| Formula | Space group | Case | Functional | Remark | Result |
|---|---|---|---|---|---|
| tetragonal Ag5 Hf1 | P4/mmm | (001) plane strained biaxially by +2% | DFT (r2SCAN) | doubtful | longest distance from Ag to its first shell of neighbours 3.020 Å |
| monoclinic Ag2 Al2 Mg1 | C2/m | under 4.5 GPa pressure | DFT (r2SCAN) | - | longest distance from Ag to its first shell of neighbours 2.990 Å; change in volume -4.853 % |